First-principles data

Cr at the Σ3 (112)[1-10] symmetric tilt grain boundary in fcc Rh, one solute atom per 0.71 nm² by GGA-PBEsol (remark: the same calculation in r2SCAN missed its lab check) → ΔE_seg for the most stable segregation site, bulk Rh substitutional reference (negative = attractive) 0.02 eV
Ru-segregated Rh(111)/wz-AlN(000-1) coincidence interface, N-terminated, solute coverage 1 atom per 0.75 nm², 4:3 coincidence cell, 30° rotation, AlN strained -0.1% and -0.1% by RPBE (remark: not checked against measurements; an idealized interface, with no sites tried inside the AlN) → ΔE_seg for the most stable segregation site, bulk Rh substitutional reference (negative = attractive) -0.08 eV